First-principles data

With r²SCAN, we obtain for a substitutional Au impurity at the Hg site in wurtz-stannite Cu2HgS4Si (1 out of 4) a cell parameter a of 7.580 Å, a lattice parameter b of 6.417 Å, a unit-cell parameter c of 6.266 Å, an average distance from the impurity site to the 4 nearest atoms of 2.510 Å and an atomic volume change ΔΩ/Ω0 of -0.793 %.
Calculations on Li substituting for As in β-As2Te3 (R-3m) (1 in 14) with r2SCAN+rVV10 yield a cell parameter a of 4.039 Å, a unit-cell parameter c of 29.74 Å, an average distance from the impurity site to the 6 nearest atoms of 2.941 Å and an atomic volume change ΔΩ/Ω0 of -0.924 %.
Calculations on a substitutional Te impurity at the Ta site in O6Ta2V (No. 136) (x_Te = 25%) with r²SCAN (remark: not the ground state) yield a cell parameter a of 4.746 Å, a unit-cell parameter c of 9.449 Å, an average distance from the impurity site to the 6 nearest atoms of 2.171 Å and an atomic volume change ΔΩ/Ω0 of 2.597 %.
Calculations on a substitutional W impurity at the Nb site in Cu2NbZr3 (No. 123) (1 out of 4) with r²SCAN yield a cell parameter a of 3.306 Å, a unit-cell parameter c of 10.01 Å, an average distance from the impurity site to the 14 nearest atoms of 3.070 Å and an atomic volume change ΔΩ/Ω0 of -0.750 %.
Calculations on a substitutional Ge impurity at the Mn site (5-fold site) in Mn3N2 (No. 123) (1 out of 24) with r²SCAN yield a cell parameter a of 2.972 Å, a unit-cell parameter c of 12.06 Å, an average distance from the impurity site to the 5 nearest atoms of 2.051 Å and an atomic volume change ΔΩ/Ω0 of 1.082 %.
Calculations on a substitutional As impurity at the Te site in GaInSTe (No. 187) (1 out of 8) with r2SCAN+D3(BJ) yield a cell parameter a of 3.895 Å, a unit-cell parameter c of 16.87 Å, an average distance from the impurity site to the 3 nearest atoms of 2.576 Å and an atomic volume change ΔΩ/Ω0 of -2.118 %.
Calculations on AuIn6Sr2 (No. 164) with r²SCAN (remark: doubtful: the k-mesh, or the interpolation on it, may be too coarse) yield a cell parameter a of 6.678 Å and a unit-cell parameter c of 6.311 Å.
With r²SCAN, we obtain for a substitutional Bi impurity at the Mo site in majindeite (Mg2Mo3O8) (1 out of 6) a cell parameter a of 6.035 Å, a unit-cell parameter c of 10.14 Å and an average distance from the impurity site to the 6 nearest atoms of 2.259 Å.
With r²SCAN, we obtain for BiCo2GaNb2 (No. 122) a cell parameter a of 5.888 Å and a unit-cell parameter c of 11.73 Å.
With r2SCAN+rVV10, we obtain for WMoSTe3 (P3m1) a cell parameter a of 3.442 Å and a unit-cell parameter c of 27.60 Å.
With r²SCAN, we obtain for Ni3Si4Ti (No. 26) a cell parameter a of 2.921 Å, a lattice parameter b of 12.37 Å and a unit-cell parameter c of 5.609 Å.
Calculations on a substitutional Mn impurity at the Fe site in Al3FeTi2 (No. 194) (x_Mn = 25%) with GGA-PBEsol (remark: doubtful) yield a cell parameter a of 5.040 Å, a unit-cell parameter c of 7.961 Å, an average distance from the impurity site to the 6 nearest atoms of 2.493 Å and an atomic volume change ΔΩ/Ω0 of 0.653 %.